Computed values

A defect pair of oxygen on the nitrogen site and the fluorine interstitial in α-gallium(III) nitride (charge +1, spin 1/2, about C1 symmetry, nucleus: Ga with 4 N at 1.89 to 1.95 Å, 1.89 Å from the atom with the most spin) was studied in DFT-HSE06 (remark: this charge is never the stable one), where its ⁶⁹Ga quadrupolar coupling constant CQ equals 17.0 MHz, its EFG asymmetry parameter η equals 0.43, its spin density integrated over the atom's Voronoi cell equals -0.004 electrons, its Ns↑ − Ns↓ in the atom's PAW sphere equals -0.006 electrons, its local p-channel spin population (PAW-sphere projection) equals -0.010 electrons and its d-projected spin magnetization within the atom's PAW sphere equals 0.011 electrons.

Interstitial H next to interstitial O in InGaZnO4 (space group P2/m) (Ga and Zn ordered in rows, charge 0, spin 1/2, about C1 symmetry, nucleus: Ga with 4 O at 1.82 to 1.86 Å, 1.82 Å from the atom with the most spin) was studied in DD-PBE0 on HSE06 geometries (remark: this charge is never the stable one), where its ⁶⁹Ga quadrupolar coupling constant CQ equals -15.0 MHz and its spin density integrated over the atom's Voronoi cell equals -0.006 electrons.

Co on Ga's site in beta-Ga2O3 (space group C2/m) (charge -1, spin 3/2, on the Ga site with 6 O at a mean 2.00 Å, about Cs symmetry, nucleus: Ga with 4 O at 1.84 Å, 3.44 Å from the atom with the most spin, mean of 2 alike) was studied in DFT-HSE06, where its ⁶⁹Ga quadrupolar coupling constant CQ equals -15.5 MHz, its EFG asymmetry parameter η equals 0.80, its spin density integrated over the atom's Voronoi cell equals 0.002 electrons and its local p-channel spin population (PAW-sphere projection) equals 0.001 electrons.